Simulation summary

PET-MAD-S 1.6 (machine-learned potential) gives Tl2InScF6 in Fm-3m a heat of formation of -2.83 eV per atom. r2SCAN+D3(BJ) gives ClCs2F in R-3m (remark: doubtful: it includes the strain energy of another functional's geometry) a heat of formation of -2.57 eV per atom. PET-MAD-S 1.6 (machine-learned potential) gives TaGeC2 in P63mc a heat of formation of 0.26 eV per atom. r²SCAN predicts that BaO6Pb2Sr in Imm2 (remark: doubtful: it includes the strain energy of another functional's geometry) has a heat of formation of -1.95 eV per atom. SevenNet-l3i5 (machine-learned potential) predicts that CuGaS2 in P3m1 has a heat of formation of -0.50 eV per atom. PBE+D3(BJ) gives AsFV in P3m1 a heat of formation of -1.10 eV per atom. GGA-PBE predicts that GaMg2Tl in F-43m has a heat of formation of 0.05 eV per atom. MACE-MPA-0 (machine-learned potential) gives O4RuTa in P21/c a heat of formation of -1.96 eV per atom.